Calculations on InSr2BaO (space group P4/mmm, tetragonal) with PBEsol yield a DOS within ~0.2 eV of E_F of 0.787 states/eV per atom, a Hill-averaged shear modulus G_H of 23.38 GPa, an E_Hill of 58.71 GPa, a stiffness matrix element C11 of 62.78 GPa, a stiffness matrix element C12 of 40.35 GPa and a stiffness matrix element C13 of 20.23 GPa.